Calculated properties

HfTi3C2N2 (R3m), (11-20) surface, 4.6 Å film
functional: r2SCAN
workfunction: 3.50 eV

CuCo₄Sc₅(110) slab (P4/mmm), 8.7 Å film
functional: r²SCAN+rVV10
workfunction: 3.95 eV